{"formula": "W2Co3P", "sg": "P63/mmc", "xc": "DFT (r2SCAN)", "E_f [eV atom⁻¹]": -0.16}
{"formula": "SrIrPd₂Ga₄", "sg": "R-3m", "xc": "DFT (r2SCAN)", "E_f [eV atom⁻¹]": -0.58}